[r²SCAN+rVV10] Cu3PS4 in P63mc: magnetization M = 0.0 μ_B/atom
[r²SCAN] H|Si1Ge1|H at −3% strain with 25×10¹² electrons per cm²: V_gate = 3.38 V, gate-stack CET = 1.60 nm
[our DFT code (PBE)] Σ5(310) symmetric tilt grain boundary of W with segregated B and N: excess energy per unit grain boundary area = -1.22 J m-2, embrittlement potency = 0.268 eV per solute, grain boundary excess volume per unit area = 0.541 Å
[HSE] Bi1 Ga1 S3 in Ama2: calculated minimum direct band gap = 2.45 eV
[r²SCAN] double perovskite Ba2YSbO6 (311) (remark: may be polar): γ_surf = 1.5 J m-2
[r²SCAN, against HSE06's band edges] Cu3 Nb1 S2 Te2 in Cmm2, interstitial H atom (H_{i}): donor transition level below the conduction band minimum = 0.90 eV, acceptor ionization energy = 1.03 eV, deepest defect energy level (above the VBM or below the CBM, whichever is closer) = 0.80 eV, formation energy of interstitial H⁺ with the Fermi level at the valence band maximum (H2 gas reference) = 1.20 eV
[VASP (PBEsol with hybrid band edges)] 3C-SiC, doped with 10^19.3 cm⁻³ Al, grown at 1200 °C with anion share 0.6 and 10^−1 bar of hydrogen (remark: hydrogen from H2 or its compound with the anion, whichever gives it the lower chemical potential): log10 of the hole concentration in cm⁻³ = 19.16, acceptor ionization energy E_A = 0.0839 eV, decimal logarithm of the compensation charge density in cm⁻³ = 17.97, supersaturation of the dopant = 0.511 eV
[r²SCAN] As1 Pd5 in C2/m: magnetization M = 0.0 μ_B/atom
[r²SCAN] Be2 Si2 Tb1 (116) in I4/mmm: WF = 4.0 eV
[r²SCAN] Pb1 Pd1 Tl1 (001) in Fmmm: WF = 3.8 eV
[r²SCAN+rVV10] Mo2 Nb2 O11 in C2/m: average volume per atom = 13 Å³/atom
[GGA-PBEsol] 1:1:1 Br/Cl/NC-terminated Si(111) surface (ε = +2%) (remark: counted from the hydrogen-terminated face): induced surface stress = -0.183 N/m
[r²SCAN+rVV10] ordered K0.5Na0.5N3 (11-1) in C2/m: γ_surf = 0.2 J m-2
[our DFT code (PBEsol)] Si: silicon with 2 As added and 3 Si removed, structure 4e7740: total energy change from the initial state = -0.41 eV
[VASP (PBEsol)] CdTe:Na (N_Na = 10^19.9 cm⁻³, T_growth = 1000 °C, anion share = 1): log10 of the hole concentration in cm⁻³ = 19.52, decimal logarithm of the compensation charge density in cm⁻³ = 19.09
[r²SCAN] In2 Mn1 Ta3 in P4mm: formation energy = 0.1 eV/atom
[HSE] Cl2 Ga1 in Pnna: calculated bandgap energy = 4.8 eV
[RPBE] Ni3Pd2Sb6 in P-3m1, (0001) surface: C adsorption energy (RPBE) = 4.07 eV, RPBE adsorption energy of CH3 = 0.84 eV, E_ads(C) − E_ads(CH3) (RPBE) = 3.23 eV
[r²SCAN] Ge3 Ir1 Nd1 in I4mm, interstitial H atom (H_{i}) (remark: 4f moments left out): binding energy for single-H insertion = -0.67 eV, change in cell volume induced by one extra hydrogen atom = 3.7 Å3, Δμ_tot of the cell upon incorporation of a single H atom = 0.00 Bohr magnetons
[our DFT code (PBE)] Pd3Au on Ru(0001): normalized first moment of the d-projected DOS = -2.32 eV, minimum exchange energy with the second layer = 1.39 eV, deviation of OH above the scaling line = -0.03 eV, oxygen reduction overpotential = 0.770 V, overpotential for HER = 0.15 V
[r²SCAN] F6 Sn1 Sr1 in R-3: magnetization M = 0.0 μ_B/atom
[r²SCAN ΔSCF with a full core hole] F–Si(NH)–O–Si–F dimers at +0.5% strain: ΔE_B(Si 2p) of the right atom = 1.87 eV
[VASP (PBEsol)] ZnTe (Na doping 10^20.7/cm³, S doping 10^19.5/cm³, growth temp. 1000°C, anion share 1): log10 of the hole concentration in cm⁻³ = 19.98, acceptor ionization energy E_A = 0.0447 eV, decimal logarithm of the compensation charge density in cm⁻³ = 19.15, supersaturation of the dopant = 0.249 eV
[r²SCAN] ScWN3 in R-3: average volume per atom = 12 Å³/atom
[r²SCAN] Ca1 Nd1 Ni2 in R3m: average volume per atom = 25 Å³/atom
[r²SCAN+rVV10] I1 N1 Th1 in P4/nmm: energy cost of exfoliation per unit area (ΔE_exf) = 17.2 meV/Å^2
[G0W0@r²SCAN] C1 F2 Sc2 in P-3m1: G0W0-corrected r2SCAN minimum direct band gap = 2.57 eV, minimum direct gap minus fundamental gap from G0W0 on top of r2SCAN = 0.42 eV
[GGA-PBE] Mg1 Ni1 Y1 (111) in Cmcm, spin polarisation off: γ_surf = 1.0 J m-2
[r²SCAN] Al3BO6 in P21: modulus of rigidity (G) = 146 GPa, modulus of elasticity in tension = 362 GPa
[r²SCAN+D4] Cl5 Ge1 Y1 in P21/m: average volume per atom = 28 Å³/atom
[r²SCAN] B4 Fe1 U1 in Cmmm: formation energy = -0.5 eV/atom
[PBEsol against the same structure] Ge1 Ni1 Pt1 in Pnma, compare: structure: relative energy ΔE_PBEsol referenced to the lower-energy structure reported for the trial = 25 meV/atom